| compound | symmetry | method | cell volume per atom [Å^3/atom] |
|---|---|---|---|
| Co1 N1 Ti2 | Cmcm, orthorhombic | HISS | 11.1 |
| Au1 Lu3 O6 | P$\bar{1}$, triclinic | N12 | 12.8 |